DFT results

crystal & space group & system & theory & remark & result \\
\hline
AlCu$_{2}$InPt$_{2}$Ti$_{2}$ & P$\bar{4}$m2 & W-for-Ti substitution (14-fold site), substitution level 1/8 & HSE06 & doubtful & substitution energy E$_{sub}$ 2.84 eV \\
Ir$_{3}$Mg$_{2}$Zn$_{6}$ & C2/m & neutral Ir vacancy defect (next to 2 Mg and 10 Zn), 33-atom host supercell & r²SCAN+SOC & - & DOS near E$_{F}$ (about ±0.4 eV) 0.379 states/eV per atom \\
ordered Sc$_{2}$In$_{0.5}$Al$_{0.5}$ & P$\bar{6}$m2 & (11$\bar{2}$0) face, 9.8 Å thick film & MACE-MPA-0 (machine-learned potential) & - & surface energy γ 1.11 J/m^2 \\
Ca2PtAu & P21/m & (010) surface, 8.8 Å film & SCAN+rVV10 & - & calculated energy band gap 0.00 eV \\
C$_{2}$Hf$_{3}$N$_{3}$Zr$_{2}$ & I4mm & (110) face, 9.1 Å thick film & r2SCAN & - & workfunction 2.53 eV \\
CRhTa$_{2}$ & R$\bar{3}$m & neutral Rh vacancy defect, 28-atom supercell, elemental reference states & r2SCAN & - & defect formation enthalpy ΔH$_{f}$ 2.98 eV \\
CuLaNi$_{4}$ & P$\bar{6}$m2 & neutral La vacancy defect, 36-atom host supercell & r2SCAN & - & DOS near E$_{F}$ (about ±0.4 eV) 0.829 states/eV per atom; near-E$_{F}$ spin polarization -53.22 %; M$_{tot}$ per cell 8.474 μB; largest atomic spin magnetic moment 0.539 μB \\
MgZn2HgSTe3 & Pm & - & SOGGA & - & calculated energy band gap 0.27 eV \\